Computed values

SnGeO4 (space group P21/c, no. 14) was studied in r2SCAN meta-GGA, where its enthalpy of formation equals -1.68 eV/atom. Within PBE+D3(BJ), Va_Se^0 (next to 3 In) in In3GaTe2Se2 (space group P3m1, no. 156) (calculated in a cell of 32 atoms) is found to have a theoretical HOMO-LUMO energy gap ΔEHL of 0.160 eV. Within rev-vdW-DF2, a 2D sheet of TiSn2S6 is found to have an ionisation energy of 6.52 eV. A (1 0 0) slab of PbSn4Se5 (space group I4/mmm, no. 139) (slab thickness = 8.5 Å) was studied in DFT-LDA, where its ionisation energy equals 4.71 eV.